First-principles data

Compound	System	Functional	Remark	Mean shift in O 1s core-electron binding energy (ΔCEBE) across 48 sites, measured from the oxygen average in the defect-free film [eV]	Shift in O 1s core-electron binding energy (ΔCEBE) from the O average of the film without defects, minimum of 48 sites [eV]	O 1s BE shift vs. the defect-free film's O mean (highest of 48 sites) [eV]	Mean core-level binding-energy shift ΔEB of O 1s (3 sites bonded to 1 Ga and 2 Zn, zero at the O average of the defect-free film) [eV]	Mean core-level binding-energy shift ΔEB of O 1s (3 sites bonded to 2 In and 1 Ga, zero at the O average of the defect-free film) [eV]	O 1s BE shift vs. the defect-free film's O mean (average of the 7 sites with 2 In, 1 Ga, and 1 Zn nearest neighbors) [eV]
InGaZnO4 (amorphous)	O atom (of those within 4 Å) whose 1s level changes most at an O vacancy holding one H (charge +1)	LAK ΔSCF on r²SCAN geometries	not checked against measurements; a learned potential made the glass; without the cell's charged background, about 0.2 eV higher per unit of positive charge; some sites aren't minima in HSE06; some sites include a lasting rearrangement of the glass	0.17	-0.49	1.00	0.35	-0.07	0.10